With r2SCAN on HSE06 geometries, we obtain for Zn on Al's site next to Zr on Al's site in wurtzite AlN in P63mc (charge -1, spin 1/2, about Cs symmetry, nucleus: Zr with 5 N at 1.99 to 2.70 Å, part of the defect and with the most spin) (remark: not checked against measurements) a quadrupole interaction constant eQV_zz/h for zirconium-91 of -25.0 MHz.
Calculations on the Mg(Zr)–H(i) center in monoclinic ZrO2 (charge 0, spin 1/2, about C1 symmetry, nucleus: Zr with 7 O at 2.05 to 2.31 Å, 2.12 Å from the atom with the most spin) with r2SCAN on HSE06 geometries (remark: this charge is never the stable one) yield a quadrupole interaction constant eQV_zz/h for zirconium-91 of -21.7 MHz and a spin density integrated over the atom's Voronoi cell of -0.010 electrons.
Calculations on a Co(Hf) center in ordered Hf0.5Zr0.5O2 in Pc, #7 (polar orthorhombic phase, Hf and Zr in alternate (001) planes, charge +1, spin 1, about C1 symmetry, nucleus: Zr with 7 O at 2.08 to 2.29 Å, 3.63 Å from the atom with the most spin) with r2SCAN on HSE06 geometries (remark: not checked against measurements; a lower, rearranged state exists; the ground state is unsure) yield a quadrupole interaction constant eQV_zz/h for zirconium-91 of 30.2 MHz.
Calculations on the Sc(Hf)–Zr(Hf) center in o-HfO2 in Pca21, #29 (charge 0, spin 1/2, about C1 symmetry, nucleus: Zr with 7 O at 2.02 to 2.29 Å, part of the defect, 3.73 Å from the atom with the most spin) with r2SCAN on HSE06 geometries (remark: the electron may be partly the host's own) yield a quadrupole interaction constant eQV_zz/h for zirconium-91 of 20.5 MHz and a spin density integrated over the atom's Voronoi cell of -0.001 electrons.